First-principles data

compound; method; remark; result
lanthanum hexaboride/gallium nitride (0001); r²SCAN with HSE06 band edges; this method failed its lab check; "n-type Schottky barrier height 0.51 eV; p-type Schottky barrier height 2.64 eV"
magnesium telluride (11-20) (P63mc) with a silicon(100) (Fd-3m) overlayer; r²SCAN+rVV10 with HSE06 band edges; -; "ΔEv (Si relative to MgTe) 1.37 eV; ΔEc (Si relative to MgTe) -0.63 eV"